crystal  symmetry  method  remark  ΔE_mix vs. P4/mmm Sc4ZrZn and P4/mmm Sc4ZrHg [meV per atom]
Hg1 Sc8 Zn1 Zr2  I4/mmm  LDA  doubtful: it includes the strain energy of another functional's geometry  5.796